Calculated properties

According to MACE-MPA-0 (machine-learned potential), Ti₄BO (P2/m) has a bulk elastic modulus of 129 GPa.
According to hybrid DFT (HSE06), Zr₂Ge (I4/mcm) has a bulk elastic modulus of 130 GPa.
At the PET-OMAD-S (machine-learned potential) level, Y₂PtCd (Fm-3m) shows a bulk elastic modulus of 90 GPa.
According to PET-OMAD-S (machine-learned potential), Cu₂TlAlS₄ (I-42m) has a bulk elastic modulus of 74 GPa.
According to DFT (PBEsol), ZrSn₂C₃ (Imm2) has a bulk elastic modulus of 137 GPa.
At the MACE-MPA-0 (machine-learned potential) level, NbSi₃C₄ (P3m1) shows a bulk elastic modulus of 171 GPa.
According to PET-OMAD-S+D3(BJ) (machine-learned potential), CaCdAg₄S₄ (C2/m) has a bulk elastic modulus of 81 GPa.
At the GFN1-xTB (tight binding) level, Ge₃Si₂C (I-4m2) shows a bulk elastic modulus of 95 GPa.